Computed values

Q: What does r²SCAN shifted to the HSE06 gap with spin–orbit coupling give for SrMg2I6 (C2/m)?
A: The refractive index at 589 nm for light polarized at 34° to a is 2.02, the refractive index along the b axis at 589 nm is 2.06 and the principal refractive index at 589 nm (axis inclined 46° to c) is 2.06.

Task: estimate the r2SCAN result for ferroelectric Nb<sub>2</sub>Bi<sub>2</sub>PbO<sub>9</sub>.
Answer: single-crystal elastic constant C44 17.5 GPa, single-crystal elastic constant C55 56.7 GPa and single-crystal elastic constant C66 54.9 GPa

Task: estimate the r2SCAN result for Tl<sub>2</sub>IrLiH<sub>6</sub> (P-3m1).
Answer: NN Ir–H separation 1.67 Å, NN Li–H separation 2.06 Å and NN Tl–H separation 2.81 Å

Task: estimate the r2SCAN result for Sn<sub>3</sub>GaAg<sub>12</sub> (P4/mmm).
Answer: plasma frequency 7.22 eV, rms Fermi velocity ⟨v_F²⟩^(1/2) 11.0 ×10⁵ m/s, product of electrical resistivity ρ and carrier mean free path λ 10.7 ×10⁻¹⁶ Ω m², ħω_p,min 6.54 eV, maximum plasma energy ħω_p 7.54 eV and ρλ product along the best axis 9.95 ×10⁻¹⁶ Ω m²